With r2SCAN meta-GGA, we obtain for the Σ53 (950)[001] symmetric tilt grain boundary in bcc Ta (remark: not checked against measurements) a work of cleaving the perfect crystal on the boundary's planes of 5.44 J/m².